Relaxed structures from a DFT study of SiHCl2 adsorbed on Si-terminated tetragonal WSi2(112) precovered with 4.8 CH3 per nm²

They can include metastable forms and reference structures, such as a clean host or a free molecule. Learned potentials proposed many of the starting structures, and made any amorphous part.

A slab (C6Cl2H19Si61W24), relaxed in rev-vdW-DF2 with the first 48 atoms held:
112
Lattice="12.8777 0 0 -3.2607 9.6582 0 0 0 25" pbc="T T F"
Si 3.079 3.092 6
Si 9.518 3.092 6
Si -0.154 6.311 6
Si 6.285 6.311 6
Si 3.051 9.531 6
Si 9.49 9.531 6
Si 5.51 2.3 6.67
Si 11.949 2.3 6.67
Si 2.276 5.519 6.67
Si 8.715 5.519 6.67
Si -0.957 8.739 6.67
Si 5.482 8.739 6.67
W 1.479 1.485 7.322
W 7.918 1.485 7.322
W 4.685 4.705 7.322
W 11.124 4.705 7.322
W 1.451 7.924 7.322
W 7.89 7.924 7.322
Si 3.887 0.671 7.973
Si 10.326 0.671 7.973
Si 0.654 3.89 7.973
Si 7.093 3.89 7.973
Si 3.86 7.109 7.973
Si 10.299 7.109 7.973
Si 3.085 3.098 8.643
Si 9.524 3.098 8.643
Si -0.148 6.317 8.643
Si 6.29 6.317 8.643
Si 3.057 9.537 8.643
Si 9.496 9.537 8.643
W 5.493 2.283 9.294
W 11.932 2.283 9.294
W 2.26 5.503 9.294
W 8.699 5.503 9.294
W -0.973 8.722 9.294
W 5.465 8.722 9.294
Si 1.462 1.468 9.946
Si 7.901 1.468 9.946
Si 4.668 4.688 9.946
Si 11.107 4.688 9.946
Si 1.435 7.907 9.946
Si 7.874 7.907 9.946
Si 3.893 0.676 10.616
Si 10.332 0.676 10.616
Si 0.66 3.896 10.616
Si 7.099 3.896 10.616
Si 3.866 7.115 10.616
Si 10.304 7.115 10.616
W 3.071 3.101 11.253
W 9.508 3.103 11.276
W -0.136 6.317 11.265
W 6.297 6.293 11.268
W 3.063 9.537 11.269
W 9.502 9.538 11.25
Si 5.411 2.4 11.848
Si 11.964 2.296 11.886
Si 2.283 5.521 11.91
Si 8.698 5.511 11.909
Si -0.949 8.722 11.89
Si 5.459 8.71 11.923
Si 8.082 1.419 12.563
Si 1.472 7.93 12.707
Si 1.446 1.45 12.761
Si 11.106 4.67 12.808
Si 7.887 7.887 12.781
Si 4.635 4.662 12.881
W 3.87 0.654 13.146
W 10.391 0.679 13.133
W 0.671 3.898 13.133
W 10.324 7.122 13.113
W 3.883 7.12 13.177
W 7.116 3.918 13.289
Si 6.165 1.497 13.884
Si 3.023 2.972 13.9
Si 9.527 3.003 13.899
Si -0.167 6.276 13.858
Si 6.283 6.287 13.858
Si 9.466 9.473 13.854
Si 12.05 2.32 14.522
Si 2.431 5.382 14.542
Si 9.062 5.402 14.528
Si 5.752 8.622 14.533
Si -1.008 8.813 14.515
Si 2.714 8.919 14.61
Si 6.325 3.622 15.706
H 4.998 2.976 15.99
C 12.023 2.279 16.42
C 2.357 5.278 16.446
C 9.365 5.524 16.398
C 5.894 8.722 16.42
C -1.147 8.817 16.416
H 10.459 5.62 16.511
C 2.325 8.877 16.464
H 1.765 7.968 16.72
H -2.154 8.492 16.718
H 6.958 8.577 16.673
H 4.997 0.101 16.753
H 8.857 0.069 16.752
H 2.301 0.172 16.805
H 11.275 1.571 16.806
H 0.143 1.993 16.791
H -1.083 3.286 16.804
H 2.361 4.224 16.763
H 1.423 5.736 16.807
H 8.902 6.446 16.781
Cl 7.591 2.413 16.941
Cl 6.065 5.348 16.942
H 3.213 5.788 16.909
H 5.302 7.962 16.945
H -0.413 8.137 16.872
H 9.006 4.671 16.986
H 3.258 8.876 17.045

A slab (C6Cl2H19Si61W24), relaxed in rev-vdW-DF2 with the first 48 atoms held:
112
Lattice="12.8777 0 0 -3.2607 9.6582 0 0 0 25" pbc="T T F"
Si 3.079 3.092 6
Si 9.518 3.092 6
Si -0.154 6.311 6
Si 6.285 6.311 6
Si 3.051 9.531 6
Si 9.49 9.531 6
Si 5.51 2.3 6.67
Si 11.949 2.3 6.67
Si 2.276 5.519 6.67
Si 8.715 5.519 6.67
Si -0.957 8.739 6.67
Si 5.482 8.739 6.67
W 1.479 1.485 7.322
W 7.918 1.485 7.322
W 4.685 4.705 7.322
W 11.124 4.705 7.322
W 1.451 7.924 7.322
W 7.89 7.924 7.322
Si 3.887 0.671 7.973
Si 10.326 0.671 7.973
Si 0.654 3.89 7.973
Si 7.093 3.89 7.973
Si 3.86 7.109 7.973
Si 10.299 7.109 7.973
Si 3.085 3.098 8.643
Si 9.524 3.098 8.643
Si -0.148 6.317 8.643
Si 6.29 6.317 8.643
Si 3.057 9.537 8.643
Si 9.496 9.537 8.643
W 5.493 2.283 9.294
W 11.932 2.283 9.294
W 2.26 5.503 9.294
W 8.699 5.503 9.294
W -0.973 8.722 9.294
W 5.465 8.722 9.294
Si 1.462 1.468 9.946
Si 7.901 1.468 9.946
Si 4.668 4.688 9.946
Si 11.107 4.688 9.946
Si 1.435 7.907 9.946
Si 7.874 7.907 9.946
Si 3.893 0.676 10.616
Si 10.332 0.676 10.616
Si 0.66 3.896 10.616
Si 7.099 3.896 10.616
Si 3.866 7.115 10.616
Si 10.304 7.115 10.616
W -0.143 6.319 11.25
W 3.044 9.54 11.249
W 3.095 3.097 11.263
W 9.532 3.071 11.269
W 6.293 6.318 11.264
W 9.478 9.541 11.279
Si 5.391 8.825 11.85
Si 5.516 2.303 11.907
Si 11.931 2.293 11.912
Si 2.288 5.506 11.888
Si 8.692 5.497 11.923
Si -0.944 8.733 11.887
Si 8.034 7.861 12.588
Si 4.707 4.718 12.722
Si 1.474 1.459 12.783
Si 11.119 4.665 12.783
Si 1.421 7.89 12.763
Si 7.866 1.44 12.879
W 3.904 0.679 13.132
W 0.686 3.909 13.11
W 3.844 7.103 13.146
W 10.358 7.116 13.138
W 7.115 3.905 13.17
W 10.356 0.698 13.305
Si 9.504 3.061 13.847
Si -0.178 6.253 13.85
Si 3.073 3.063 13.854
Si 6.102 8.005 13.941
Si 3.002 9.424 13.895
Si 9.515 9.437 13.897
Si -0.515 2.159 14.523
Si 5.637 2.196 14.532
Si 8.997 5.389 14.545
Si 2.233 5.601 14.515
Si -0.831 8.739 14.524
Si 5.991 5.739 14.597
Si 9.916 0.516 15.826
C 5.527 2.136 16.434
C -0.228 2.376 16.392
C 9.162 5.312 16.438
C 2.109 5.62 16.422
C -0.858 8.702 16.422
H 0.849 2.595 16.485
C 5.61 5.65 16.451
H 4.747 4.997 16.631
H 10.03 1.736 16.685
H -0.779 3.266 16.737
H 10.241 5.282 16.667
H 1.051 5.612 16.724
Cl 4.814 9.467 16.655
H 2.176 0.051 16.805
H 5.245 1.127 16.766
H 4.758 2.843 16.778
H 2.597 6.518 16.83
H 5.379 6.651 16.842
H -1.606 7.995 16.81
H 0.141 8.416 16.792
Cl 7.985 8.818 16.833
H 6.487 2.408 16.896
H 8.684 4.417 16.862
H 2.588 4.732 16.861
H 8.743 6.213 16.907
H -0.48 1.521 17.03
H 6.469 5.241 17.002

A slab (C6H18Si60W24), relaxed in rev-vdW-DF2 with the first 48 atoms held:
108
Lattice="12.8777 0 0 -3.2607 9.6582 0 0 0 25" pbc="T T F"
Si 3.079 3.092 6
Si 9.518 3.092 6
Si -0.154 6.311 6
Si 6.285 6.311 6
Si 3.051 9.531 6
Si 9.49 9.531 6
Si 5.51 2.3 6.67
Si 11.949 2.3 6.67
Si 2.276 5.519 6.67
Si 8.715 5.519 6.67
Si -0.957 8.739 6.67
Si 5.482 8.739 6.67
W 1.479 1.485 7.322
W 7.918 1.485 7.322
W 4.685 4.705 7.322
W 11.124 4.705 7.322
W 1.451 7.924 7.322
W 7.89 7.924 7.322
Si 3.887 0.671 7.973
Si 10.326 0.671 7.973
Si 0.654 3.89 7.973
Si 7.093 3.89 7.973
Si 3.86 7.109 7.973
Si 10.299 7.109 7.973
Si 3.085 3.098 8.643
Si 9.524 3.098 8.643
Si -0.148 6.317 8.643
Si 6.29 6.317 8.643
Si 3.057 9.537 8.643
Si 9.496 9.537 8.643
W 5.493 2.283 9.294
W 11.932 2.283 9.294
W 2.26 5.503 9.294
W 8.699 5.503 9.294
W -0.973 8.722 9.294
W 5.465 8.722 9.294
Si 1.462 1.468 9.946
Si 7.901 1.468 9.946
Si 4.668 4.688 9.946
Si 11.107 4.688 9.946
Si 1.435 7.907 9.946
Si 7.874 7.907 9.946
Si 3.893 0.676 10.616
Si 10.332 0.676 10.616
Si 0.66 3.896 10.616
Si 7.099 3.896 10.616
Si 3.866 7.115 10.616
Si 10.304 7.115 10.616
W 3.05 9.526 11.234
W 3.084 3.099 11.255
W 9.514 3.098 11.264
W -0.144 6.319 11.268
W 6.29 6.312 11.258
W 9.5 9.539 11.256
Si 5.467 2.311 11.871
Si 11.953 2.302 11.884
Si 2.28 5.527 11.903
Si 8.713 5.516 11.886
Si -0.945 8.729 11.898
Si 5.45 8.737 11.905
Si 7.965 1.442 12.657
Si 1.474 7.948 12.737
Si 1.452 1.459 12.782
Si 4.654 4.678 12.823
Si 11.099 4.678 12.828
Si 7.86 7.896 12.78
W 10.353 0.69 13.138
W 0.675 3.904 13.131
W 10.308 7.128 13.133
W 3.898 0.683 13.166
W 7.131 3.914 13.166
W 3.884 7.148 13.158
Si 3.042 3.021 13.878
Si 9.499 3.045 13.875
Si -0.169 6.289 13.865
Si 6.26 6.272 13.862
Si 9.446 9.495 13.856
Si 5.974 1.92 14.2
Si 11.995 2.36 14.506
Si 2.419 5.445 14.526
Si 8.79 5.564 14.514
Si 5.599 8.725 14.507
Si -1.013 8.832 14.524
Si 2.805 9.165 14.485
C 2.371 8.955 16.334
C 11.982 2.338 16.409
C 2.46 5.281 16.426
C 8.784 5.52 16.416
H 1.568 8.21 16.419
C 5.835 8.678 16.401
C -1.178 8.823 16.429
H 6.919 8.606 16.591
H 3.501 5.099 16.738
H -2.205 8.547 16.711
H 2.319 0.16 16.837
H 5.262 0.242 16.759
H 11.221 1.653 16.808
H 0.097 2.028 16.774
H -1.092 3.356 16.784
H 1.834 4.44 16.758
H 8.093 4.76 16.805
H 9.803 5.308 16.776
H 8.489 6.509 16.803
H 2.115 6.202 16.918
H 5.33 7.826 16.878
H -0.492 8.093 16.884
H 3.226 8.604 16.926
H 5.478 9.617 16.854
